Task: estimate the ωB97M-V//r2SCAN+rVV10 result for SiHMe3 adsorbed on bare InP(110) (not dissociated, surface concentration 0.68E14 cm-2) (remark: the same calculation in r2SCAN+rVV10 missed its lab check).
Answer: Ead (negative values indicate attraction to the surface) -0.74 eV

Q: What does r2SCAN+rVV10 give for SiF4 adsorbed on bare cubic TaN(100), distorted (coverage 0.65 per nm², intact) (remark: this method missed its lab check; partly dissociated, with a bond stretched by over 18%; the thin slab distorts; the surface is metastable, as it has a lower form)?
A: The Ead (negative values indicate attraction to the surface) is -1.99 eV.

Task: estimate the rev-vdW-DF2//r2SCAN+rVV10 result for ZnEt2 adsorbed on a free monolayer of WSe2 (not dissociated, surface concentration 0.66E14 cm-2) (remark: not checked against measurements).
Answer: Ead (negative values indicate attraction to the surface) -0.45 eV

Q: What does rev-vdW-DF2 give for AlHI2* on Al-terminated RuAl(100) (remark: this method missed its lab check)?
A: The adsorption energy, with more negative values meaning stronger binding is -2.80 eV and the E_f [reference phases: Al(s), HI(g), H2(g)] is -4.23 eV.

Task: estimate the ωB97M-V//r2SCAN+rVV10 result for hydroxylated α-Al2O3(0001) (15.3 bridging OH per nm²) with adsorbed ClF3 (not dissociated, surface concentration 0.73E14 cm-2) (remark: not checked against measurements).
Answer: Ead (negative values indicate attraction to the surface) -0.79 eV

Task: estimate the RPBE//rev-vdW-DF2 result for SiH3F on the Si/Ti-terminated C54 TiSi2(131) surface (a < b < c setting) (remark: the same calculation in rev-vdW-DF2 missed its lab check).
Answer: adsorption energy, with more negative values meaning stronger binding -0.63 eV and formation energy w.r.t. HF(g) + SiH4(g) + H2(g) -1.61 eV

Q: What does ωB97M-V//r2SCAN+rVV10 give for AlHMe2 adsorbed on hydroxylated anatase TiO2(001), with 4.7 terminal OH per nm² (not dissociated, surface concentration 0.78E14 cm-2) (remark: not checked against measurements; the real surface's reconstruction is left out; counts from the monomer, though the vapour can be largely dimers; at best metastable, as a reacted form is lower in r2SCAN+rVV10)?
A: The Ead (negative values indicate attraction to the surface) is -1.60 eV.

Q: What does rev-vdW-DF2 give for C2H2 adsorbed on Rh(111) (remark: this method missed its lab check)?
A: The adsorption energy, with more negative values meaning stronger binding is -2.86 eV and the ΔEf [CH4(g)/H2(g) reference] is 1.65 eV.

Task: estimate the r2SCAN+rVV10 result for 1,3-dimethylimidazol-2-ylidene adsorbed on amorphous SiO2 with 2.1 OSiMe3 and 2.1 OH per nm² (not dissociated, surface concentration 0.69E14 cm-2) (remark: not checked against measurements; distant slab atoms move, so it may depend on the cell's size; one small patch, and a learned potential made the glass; the surface is metastable, as it has a lower form; at best metastable, as a reacted form is lower in r2SCAN+rVV10; a bond of the surface opens).
Answer: Ead (negative values indicate attraction to the surface) -0.79 eV

Q: What does rev-vdW-DF2 give for SiH2F2* on Si-terminated TaSi2(10-12) (remark: this method missed its lab check)?
A: The adsorption energy, with more negative values meaning stronger binding is -0.81 eV and the formation energy w.r.t. HF(g) + SiH4(g) + H2(g) is -3.28 eV.

Task: estimate the rev-vdW-DF2 result for O2 adsorbed on Ir(111) precovered with 1.9 (MeCp) per nm² (1.61 nm² cell) (remark: this method missed its lab check on clean surfaces).
Answer: adsorption energy, with more negative values meaning stronger binding -1.75 eV

Q: What does ωB97M-V//r2SCAN+rVV10 give for Si2H6 adsorbed on bare β-Ga2O3(010) (coverage 0.73 per nm², intact) (remark: not checked against measurements; the surface is metastable, as it has a lower form; at best metastable, as a reacted form is lower in r2SCAN+rVV10)?
A: The Ead (negative values indicate attraction to the surface) is -1.05 eV.